Q: What does PBEsol ΔSCF on r2SCAN geometries give for the scandium-niobium pair (ScZr–NbZr) in monoclinic ZrO2 (P21/c) (charge 0, atom: Sc with 7 O at 2.06 to 2.28 Å, part of the defect) (remark: such values missed their lab check, which had only other elements)?
A: The core-level Sc 2p binding-energy shift (relative to Sc on Zr's site at charge -1) is 0.28 eV.